Calculated properties

When an arsenic-for-aluminum substitution (As_Al) in NiAs-type aluminium phosphide (P63/mmc, no. 194) (1/18 substitution) is calculated with LAK (remark: doubtful: it includes the strain energy of another functional's geometry), the substitutional energy is 2.08 eV. When Ca2AuAg (Fm-3m, no. 225) is calculated with WC, the near-Fermi-level density of states (DOS, window half-width ≈ 0.4 eV) is 0.626 states/eV per atom. When a gold-for-silver substitution (Au_Ag) (next to 10 Ag and 2 As) in Ag8As (I4/mmm, no. 139) (1/24 substitution) is calculated with hybrid DFT (HSE06), the substitutional energy is -0.06 eV. We ran hybrid DFT (HSE06) on a neutral vacancy on the oxygen sublattice (V_O) (6-fold site) in Sr2CrTaO6 (I4/m, no. 87) (30 atoms per supercell) (remark: not the ground state) and found that its computed largest eigenvalue gap in the neighborhood of the Fermi level is 1.121 eV, its computed HOMO-LUMO gap is 1.121 eV, its net spin magnetization integrated over the cell is 9 μ_B and its maximum atom-resolved spin moment is 2.900 μ_B. When a tungsten-for-niobium substitution (W_Nb) in β-niobium subcarbide (1/18 substitution) is calculated with mBEEF (remark: doubtful: it includes the strain energy of another functional's geometry), the substitutional energy is 0.56 eV. When Ca4H2F2Br3Cl (Fmm2, no. 42) is calculated with r2SCAN+D3(BJ), the theoretical density is 3.477 g/cm^3, the mean nearest-neighbour distance is 2.537 Å, the a is 7.652 Å, the b-axis lattice constant is 7.661 Å, the lattice constant c is 15.49 Å and the average nearest-neighbor distance around Br (CN = 8) is 3.136 Å. When BaCa3Ag4Se2Te2F4 (I4mm, no. 107) is calculated with DFT (PBEsol), the volume per atom is 20.0 A^3/atom. When a neutral Y interstitial in Y6AlTe2 (P-62m) (27-atom cell) is calculated with DFT (r2SCAN), the maximum change in position of a host atom is 0.785 Å.